Mg2Pt5Au (#55) was studied in r²SCAN, where its Vzz(Mg) equals -0.15 ×10²¹ V/m², its EFG asymmetry (Mg) equals 0.94, its Mg NQCC (absolute value) equals 0.719 MHz and its highest pure quadrupole resonance frequency of magnesium equals 0.192 MHz.
Dy3Cu4Ge4 (Immm) was studied in r²SCAN, where its Vzz(Cu) equals -1.73 ×10²¹ V/m², its EFG asymmetry (Cu) equals 0.73, its Cu NQCC (absolute value) equals 9.22 MHz and its highest pure quadrupole resonance frequency of copper equals 5.00 MHz.
Within r2SCAN+rVV10, CdIn2Se4 (#121) is found to have a Vzz(Cd) of 0.56 ×10²¹ V/m² and an EFG asymmetry (Cd) of 0.11.
CaLa8Co2 (#12) was studied in r²SCAN, where its Vzz(Ca) equals 3.14 ×10²¹ V/m², its EFG asymmetry (Ca) equals 0.40, its Ca NQCC (absolute value) equals 3.10 MHz, its highest pure quadrupole resonance frequency of calcium equals 0.653 MHz, its Vzz(Co) equals 10.2 ×10²¹ V/m² and its EFG asymmetry (Co) equals 0.02.
Within r²SCAN, Zr2CoPdCu2In2 (#115) is found to have a Vzz(Zr) of 0.37 ×10²¹ V/m², an EFG asymmetry (Zr) of 0.91, a Zr NQCC (absolute value) of 1.58 MHz, a highest pure quadrupole resonance frequency of zirconium of 0.424 MHz, a Vzz(Co) of 0.27 ×10²¹ V/m² and an EFG asymmetry (Co) of 0.49.
Zr2PtGa (#11) was studied in r²SCAN, where its Vzz(Ga) equals 6.14 ×10²¹ V/m², its EFG asymmetry (Ga) equals 0.33, its Ga NQCC (absolute value) equals 25.4 MHz and its highest pure quadrupole resonance frequency of gallium equals 12.9 MHz.
Within r2SCAN+rVV10, Cs2PaOBr5 (#107) is found to have a Vzz(Cs) of 1.96 ×10²¹ V/m², an EFG asymmetry (Cs) of 0.07, a Cs NQCC (absolute value) of 0.163 MHz, a highest pure quadrupole resonance frequency of cesium of 0.035 MHz, a Vzz(Pa) of 6.24 ×10²¹ V/m² and an EFG asymmetry (Pa) of 0.00.
Cu5Al2Te7 (#5) was studied in r2SCAN+rVV10, where its Vzz(Al) equals 0.61 ×10²¹ V/m², its EFG asymmetry (Al) equals 0.27, its Al NQCC (absolute value) equals 2.15 MHz and its highest pure quadrupole resonance frequency of aluminum equals 0.637 MHz.
Sr4MgZn2 (#166) was studied in r²SCAN, where its Vzz(Mg) equals 0.12 ×10²¹ V/m², its EFG asymmetry (Mg) equals 0.00, its Mg NQCC (absolute value) equals 0.557 MHz, its highest pure quadrupole resonance frequency of magnesium equals 0.167 MHz, its Vzz(Zn) equals 0.79 ×10²¹ V/m² and its EFG asymmetry (Zn) equals 0.00.
CsSbSiS4 (P21/m) was studied in r2SCAN+rVV10, where its Vzz(Cs) equals 5.57 ×10²¹ V/m², its EFG asymmetry (Cs) equals 0.47, its Cs NQCC (absolute value) equals 0.462 MHz, its highest pure quadrupole resonance frequency of cesium equals 0.097 MHz, its Vzz(Sb) equals -15.8 ×10²¹ V/m² and its EFG asymmetry (Sb) equals 0.41.
K4PdO4 (#87) was studied in r²SCAN, where its Vzz(K) equals 3.04 ×10²¹ V/m², its EFG asymmetry (K) equals 0.21, its K NQCC (absolute value) equals 4.43 MHz, its highest pure quadrupole resonance frequency of potassium equals 2.23 MHz, its Vzz(O) equals 7.05 ×10²¹ V/m² and its EFG asymmetry (O) equals 0.84.
RbTlSiSeS2 (#12) was studied in r2SCAN+rVV10, where its Vzz(Si) equals -2.53 ×10²¹ V/m², its EFG asymmetry (Si) equals 0.96, its Vzz(Se) equals 23.8 ×10²¹ V/m² and its EFG asymmetry (Se) equals 0.15.
Within r²SCAN, CuCrTiS4 (Imma) is found to have a Vzz(Cu) of -1.34 ×10²¹ V/m², an EFG asymmetry (Cu) of 0.69, a Cu NQCC (absolute value) of 7.11 MHz, a highest pure quadrupole resonance frequency of copper of 3.83 MHz, a Vzz(Cr) of -1.13 ×10²¹ V/m² and an EFG asymmetry (Cr) of 0.86.
MgRuSn (#107) was studied in r²SCAN, where its Vzz(Mg) equals -0.13 ×10²¹ V/m², its EFG asymmetry (Mg) equals 0.00, its Mg NQCC (absolute value) equals 0.623 MHz, its highest pure quadrupole resonance frequency of magnesium equals 0.187 MHz, its Vzz(Ru) equals -7.78 ×10²¹ V/m² and its EFG asymmetry (Ru) equals 0.00.
Within r²SCAN, Ba2CuO2Cl (#166) is found to have a Vzz(Cl) of 0.22 ×10²¹ V/m², an EFG asymmetry (Cl) of 0.00, a Cl NQCC (absolute value) of 0.437 MHz and a highest pure quadrupole resonance frequency of chlorine of 0.218 MHz.
LuPb2 (#139) was studied in r²SCAN, where its Vzz(Lu) equals 9.29 ×10²¹ V/m², its EFG asymmetry (Lu) equals 0.00, its Lu NQCC (absolute value) equals 784 MHz, its highest pure quadrupole resonance frequency of lutetium equals 168 MHz, its Vzz(Pb) equals 1.74 ×10²¹ V/m² and its EFG asymmetry (Pb) equals 0.00.
Within r2SCAN+rVV10, Fr3TlCl4 (#13) is found to have a Vzz(Tl) of -1.48 ×10²¹ V/m² and an EFG asymmetry (Tl) of 0.86.
C14H9CuN6S (Ama2) was studied in r2SCAN+rVV10, where its Vzz(Cu) equals -3.34 ×10²¹ V/m², its EFG asymmetry (Cu) equals 0.69, its Cu NQCC (absolute value) equals 17.8 MHz, its highest pure quadrupole resonance frequency of copper equals 9.56 MHz, its Vzz(S) equals 21.2 ×10²¹ V/m² and its EFG asymmetry (S) equals 0.23.
SrGeV2O8 (#12) was studied in r²SCAN, where its Vzz(Sr) equals -9.55 ×10²¹ V/m², its EFG asymmetry (Sr) equals 0.44, its Sr NQCC (absolute value) equals 70.4 MHz, its highest pure quadrupole resonance frequency of strontium equals 11.5 MHz, its Vzz(Ge) equals -0.84 ×10²¹ V/m² and its EFG asymmetry (Ge) equals 0.00.
Within r2SCAN+rVV10, C8H6Cl3NO (#7) is found to have a Vzz(O) of -15.2 ×10²¹ V/m², an EFG asymmetry (O) of 0.23, an O NQCC (absolute value) of 9.41 MHz, a highest pure quadrupole resonance frequency of oxygen of 2.79 MHz, a Vzz(N) of -7.48 ×10²¹ V/m² and an EFG asymmetry (N) of 0.41.
CaPd2F6 (C2/c) was studied in r²SCAN, where its Vzz(Ca) equals 3.22 ×10²¹ V/m², its EFG asymmetry (Ca) equals 0.43, its Ca NQCC (absolute value) equals 3.18 MHz and its highest pure quadrupole resonance frequency of calcium equals 0.668 MHz.
Y3Ag4Ge2Si2 (#71) was studied in r²SCAN, where its Vzz(Ag) equals -3.05 ×10²¹ V/m², its EFG asymmetry (Ag) equals 0.21, its Vzz(Ge) equals 8.70 ×10²¹ V/m², its EFG asymmetry (Ge) equals 0.63, its Ge NQCC (absolute value) equals 41.2 MHz and its highest pure quadrupole resonance frequency of germanium equals 6.65 MHz.
Within r²SCAN, LiSrBS3 (#62) is found to have a Vzz(Li) of 0.175 ×10²¹ V/m², an EFG asymmetry (Li) of 0.67, a Li NQCC (absolute value) of 0.170 MHz, a highest pure quadrupole resonance frequency of lithium of 0.091 MHz, a Vzz(Sr) of -1.24 ×10²¹ V/m² and an EFG asymmetry (Sr) of 0.28.
La4RhAg (#216) was studied in r²SCAN, where its Vzz(Rh) equals 9.82 ×10²¹ V/m², its EFG asymmetry (Rh) equals 0.00, its Vzz(Ag) equals -2.69 ×10²¹ V/m² and its EFG asymmetry (Ag) equals 0.00.
Ba2Rh3Sn5 (#72) was studied in r²SCAN, where its Vzz(Ba) equals 1.78 ×10²¹ V/m², its EFG asymmetry (Ba) equals 0.87, its Ba NQCC (absolute value) equals 10.1 MHz and its highest pure quadrupole resonance frequency of barium equals 5.67 MHz.
La2Cr3Si4 (#14) was studied in r²SCAN, where its Vzz(La) equals 8.43 ×10²¹ V/m², its EFG asymmetry (La) equals 0.48, its La NQCC (absolute value) equals 42.0 MHz and its highest pure quadrupole resonance frequency of lanthanum equals 8.78 MHz.
CuAuZn2 (#119) was studied in r²SCAN, where its Vzz(Cu) equals -2.09 ×10²¹ V/m², its EFG asymmetry (Cu) equals 0.00, its Cu NQCC (absolute value) equals 11.1 MHz and its highest pure quadrupole resonance frequency of copper equals 5.57 MHz.
cubic perovskite BaRuO3 was studied in r²SCAN, where its Vzz(Ba) equals 0.00 ×10²¹ V/m², its Vzz(Ru) equals 0.00 ×10²¹ V/m², its Vzz(O) equals 11.5 ×10²¹ V/m², its EFG asymmetry (O) equals 0.00, its O NQCC (absolute value) equals 7.09 MHz and its highest pure quadrupole resonance frequency of oxygen equals 2.13 MHz.
Within r2SCAN+U, olivine Co2SiO4 is found to have a Vzz(Si) of 1.61 ×10²¹ V/m² and an EFG asymmetry (Si) of 0.95.
Within r2SCAN+U, LuCo(CO3)2 (R-3) is found to have a Vzz(Lu) of -4.30 ×10²¹ V/m², an EFG asymmetry (Lu) of 0.00, a Lu NQCC (absolute value) of 363 MHz, a highest pure quadrupole resonance frequency of lutetium of 77.8 MHz, a Vzz(Co) of 0.015 ×10²¹ V/m² and an EFG asymmetry (Co) of 0.66.
InRuSbO6 (P42nm) was studied in r²SCAN, where its Vzz(In) equals 7.01 ×10²¹ V/m², its EFG asymmetry (In) equals 0.17, its In NQCC (absolute value) equals 131 MHz, its highest pure quadrupole resonance frequency of indium equals 21.8 MHz, its Vzz(Ru) equals 18.0 ×10²¹ V/m² and its EFG asymmetry (Ru) equals 0.14.
HfZrPdCu (#38) was studied in r²SCAN, where its Vzz(Hf) equals 2.79 ×10²¹ V/m², its EFG asymmetry (Hf) equals 0.58, its Hf NQCC (absolute value) equals 227 MHz, its highest pure quadrupole resonance frequency of hafnium equals 47.0 MHz, its Vzz(Zr) equals 1.92 ×10²¹ V/m² and its EFG asymmetry (Zr) equals 0.57.